{"formula": "pristine Ta(110)", "case": "surface Ta atom (bonded to H and 10 Ta; level with the adsorbate-free surface's top heavy atom; one of 2 alike) beside reacted iPrOH (split into C3H7O (on Ta) and H (on Ta)), adsorbate coverage of 0.81 per nm²", "xc": "r2SCAN+rVV10", "remark": "other products may be lower", "d(Ta–H) [Å]": 2.01, "length of the shortest tantalum–tantalum bond [Å]": 2.78, "Ta-Ta bond length (max) [Å]": 3.32}
{"formula": "bare θ-TaN(0001), ending in Ta", "case": "surface Ta atom (bonded to H and 3 N, and to O and C of the adsorbate; level with the adsorbate-free surface's top heavy atom) beside reacted acetic acid (split into C2H3O (on Ta), O (on Ta) and H (on Ta)), adsorbate coverage of 1.12 per nm²", "xc": "r2SCAN+rVV10", "remark": "the surface is metastable, as it has a lower form; other products may be lower", "d(Ta–H) [Å]": 2.02, "shortest Ta–N bond length [Å]": 2.22, "longest Ta–N bond [Å]": 2.28, "d(Ta–O_ads) [Å]": 2.25, "d(Ta–C_ads) [Å]": 2.25}